First-principles data

DFT-r2SCAN predicts that InNi2Zr2Sb (space group I-42d) (remark: without LO-TO splitting) has a highest optical phonon frequency at Γ of 230 1/cm. DFT-r2SCAN gives MgTi2O10P2 (space group P21/c) (at 300 K) a lattice thermal conductivity κ_L of an individual 100 nm crystallite along the a axis of 4.3 W/mK, a κ_L along b in a single 100 nm grain of 4.0 W/mK and a lattice thermal conductivity κ_L of an individual 100 nm crystallite along the c axis of 4.1 W/mK. DFT-r2SCAN gives SrSiB2O6 (space group R-3) (remark: without LO-TO splitting) a highest optical phonon frequency at Γ of 1266 1/cm. DFT-r2SCAN predicts that Bi2Ni4Zr2HfSb2 (space group I-42m) (at 300 K) has a lattice thermal conductivity κ_L of an individual 100 nm crystallite along the a axis of 3.9 W/mK, a κ_L along b in a single 100 nm grain of 3.9 W/mK and a lattice thermal conductivity κ_L of an individual 100 nm crystallite along the c axis of 3.8 W/mK. HSE06 + spin-orbit coupling predicts that hole carriers in Mo2Zn3O9 (space group P21/m) has a (S²σ/τ)_max at T = 300 K of 6.9 ×10¹⁰ W/(m K² s), a (S²σ/τ)_max at T = 600 K of 12 ×10¹⁰ W/(m K² s) and a (S²σ/τ)_max at T = 900 K of 14 ×10¹⁰ W/(m K² s). r2SCAN+rVV10 gives thallium monoiodide (TlI) (space group Cmcm) an average on-site force constant of Tl of 23 N/m and an average on-site force constant of I of 30 N/m. HSE06 + spin-orbit coupling predicts that hole carriers in ZnCdTeSe (space group I212121) has an absolute Seebeck coefficient S(T = 600 K) at doping level N = 1e+18 cm⁻³ of 557 μV K⁻¹, an absolute Seebeck coefficient S(T = 600 K) at doping level N = 1e+19 cm⁻³ of 363 μV K⁻¹, an absolute Seebeck coefficient S(T = 600 K) at doping level N = 1e+20 cm⁻³ of 190 μV K⁻¹ and an absolute Seebeck coefficient S(T = 600 K) at doping level N = 1e+21 cm⁻³ of 72 μV K⁻¹. r2SCAN + spin-orbit coupling gives mobile electrons in GaCd2CuTe4 (space group I-42m) (remark: The undoped crystal's own electrons and holes change the coefficient by 10 μV/K or more up to 10¹⁸ per cm³ at 900 K, and the second set's often at heavier doping and lower temperature too. Those values hang on the gap, and on giving electrons and holes the same relaxation time. r2SCAN usually makes a gap too narrow. HSE06 gives these bands a gap of 1.09 eV) a max. power factor/τ (Seebeck magnitude ≥ 100 μV/K, T = 300 K) of 1.1 ×10¹⁰ W/(m K² s) and a max. power factor/τ (Seebeck magnitude ≥ 100 μV/K, T = 600 K) of 12 ×10¹⁰ W/(m K² s). DFT-r2SCAN gives TaNbO5 (space group Cc) (remark: signs depend on the cell's orientation) a piezoelectric matrix element e11 (stress-charge form) of -1.08 C/m², a piezoelectric matrix element e12 (stress-charge form) of -0.17 C/m², a piezoelectric matrix element e13 (stress-charge form) of -0.23 C/m², a piezoelectric matrix element e15 (stress-charge form) of 1.10 C/m², a piezoelectric matrix element e24 (stress-charge form) of 2.00 C/m² and a piezoelectric matrix element e26 (stress-charge form) of -0.97 C/m². DFT-r2SCAN gives potassium metaarsenate (KAsO3) (space group P-1) a vibrational frequency with the highest IR intensity of 771 1/cm, an I_IR of the strongest band of 296 km/mol, a combined IR intensity of all vibrational modes of 1703 km/mol and a frequency of the highest polar LO mode of 992 1/cm. HSE06 + spin-orbit coupling predicts that mobile electrons in zinc oxysulphate (Zn3O(SO4)2) (space group P21/m) has a (S²σ/τ)_max at T = 300 K of 2.8 ×10¹⁰ W/(m K² s), a (S²σ/τ)_max at T = 600 K of 7.8 ×10¹⁰ W/(m K² s) and a (S²σ/τ)_max at T = 900 K of 14 ×10¹⁰ W/(m K² s). r2SCAN+U gives MoTaHfO6 (space group P-31c) a root-mean-square displacement of oxygen along the c axis at 298 K of 0.074 Å and a u_rms,⊥c(O, 298 K) of 0.070 Å.